Simulation summary

Sn6In5(110) surface (C2/m), 5.4 Å film by HISS (remark: doubtful: it includes the strain energy of another functional's geometry) → surface energy 0.34 J/m^2
delafossite CoPdO2(11-20) surface, 5.6 Å film by DFT (LDA) (remark: doubtful: it includes the strain energy of another functional's geometry) → surface energy 2.07 J/m^2
Zr4Hf2Sc(11-20) surface (R-3m), 6.4 Å film by PET-OMAD-S (machine-learned potential) → surface energy 1.73 J/m^2
LaIrPtSi2 (P4/nmm), (100) surface, 4.2 Å film by DFT-r2SCAN → surface energy 1.62 J/m^2
ZrTaAg (P4/nmm), (100) surface, 6.8 Å film by DFT-PBEsol → surface energy 2.13 J/m^2
AlBaSiF(100) surface (P4/nmm), 12.6 Å film by SCAN+rVV10 (remark: doubtful: it includes the strain energy of another functional's geometry) → surface energy 0.86 J/m^2
Mo3GeSi5 (Imm2), (010) surface, 14.4 Å film by DFT-HSE06 (remark: doubtful: it includes the strain energy of another functional's geometry) → surface energy 3.14 J/m^2
CdZn2STe2 (I-4m2), (100) surface, 8.4 Å film by r2SCAN+D3(BJ)-ATM → surface energy 0.36 J/m^2
Cu2Au3(001) surface (C2/m), 13.4 Å film by r2SCAN+SOC (remark: doubtful: it includes the strain energy of another functional's geometry) → surface energy 1.23 J/m^2; vs experimental value: Cu0.4Au0.6 (alloy): mean surface energy = 0.91 J/m² (1123 K)
LuRbFr2F6(110) surface (Fm-3m), 13.6 Å film by DFT-HSE06 → surface energy 0.23 J/m^2
CoFe2(10-10) surface (P-3m1), 10.3 Å film by r2SCAN+rVV10 (remark: doubtful: it includes the strain energy of another functional's geometry) → surface energy 3.23 J/m^2
Y4PdZn2Al (R-3m), (10-10) surface, 5.7 Å film by DFT (LDA) (remark: doubtful: it includes the strain energy of another functional's geometry) → surface energy 1.52 J/m^2
SnMgGe2O6(001) surface (C2/c), 5.4 Å film by DFT-r2SCAN → surface energy 0.62 J/m^2
Zn2Mg2Sr(100) surface (I4/mmm), 8.8 Å film by PET-MAD-S 1.6 (machine-learned potential) → surface energy 0.80 J/m^2
Ru2WSi(110) surface (P4/mmm), 4.0 Å film by MACE-MPA-0 (machine-learned potential) → surface energy 2.29 J/m^2
Sn2InAg3(010) surface (Cmcm), 12.8 Å film by DFT-r2SCAN → surface energy 0.77 J/m^2